First-principles data

We ran r2SCAN+rVV10 on Cd₆ZnSb₂Te₄ (P2₁/c) and found that its bulk modulus B is 42 GPa.
We ran r2SCAN+rVV10 on KAgSe (P6₃/mmc) and found that its bulk modulus B is 34 GPa.
We ran r²SCAN on Li₂Ba₂(O₂)₃ (P1̄) and found that its bulk modulus B is 65 GPa.
We ran r²SCAN on Pd3AlH (P4/mbm) and found that its bulk modulus B is 180 GPa.
We ran r2SCAN+rVV10 on trirutile-type Al₂TeO₆ and found that its bulk modulus B is 232 GPa.
We ran r2SCAN+U on CuRu₂O₆ (P1̄) and found that its bulk modulus B is 103 GPa.
We ran r²SCAN on ordered IrGa₀.₂₅Al₀.₇₅ (P4/mmm) and found that its bulk modulus B is 252 GPa.
We ran r²SCAN on Os₂Al₂Si (P4/nmm) and found that its bulk modulus B is 233 GPa.
When Bi₃In₂Ga₃O₁₂ (Ia3̄d) is calculated with r²SCAN, the bulk modulus B is 150 GPa.
We ran r²SCAN on KCoMnTe₂ (Cc) and found that its bulk modulus B is 27 GPa.
We ran r²SCAN on LiTa₂Se₄ (Pmma) and found that its bulk modulus B is 55 GPa.
We ran r²SCAN on TaAs₂ (C2/m) and found that its bulk modulus B is 144 GPa.
We ran r²SCAN on Sr₂HfO₄ (P4₂/ncm) and found that its bulk modulus B is 129 GPa.
When TaNi₂Cu (I4/mmm) is calculated with r²SCAN, the bulk modulus B is 225 GPa.
We ran r2SCAN+rVV10 on Bi₂Se₂S (Pnma) and found that its bulk modulus B is 36 GPa.
We ran r²SCAN on Mg4CdO5 (I4/m) and found that its bulk modulus B is 161 GPa.
When Li₇Ta₁₁N₁₆ (P2/m) is calculated with r²SCAN, the bulk modulus B is 208 GPa.
We ran r²SCAN on TaTeCl3 (P2/c) and found that its bulk modulus B is 10 GPa.
We ran r²SCAN on Zr₄MoC₅ (I4/m) and found that its bulk modulus B is 251 GPa.
We ran GGA-PBEsol on ScWMo₂ (P4/nmm) and found that its bulk modulus B is 152 GPa.
We ran r²SCAN on BaAg₂Al₃ (P6/mmm) and found that its bulk modulus B is 68 GPa.
When AlTi₆O₃ (I4mm) is calculated with r²SCAN, the bulk modulus B is 163 GPa.
We ran r²SCAN on LaCoGe3 (I4mm) and found that its bulk modulus B is 103 GPa.
When Mo₂Sn₃₀Ge₁₅Si₁₅Sb₂ (P1) is calculated with r²SCAN, the bulk modulus B is 57 GPa.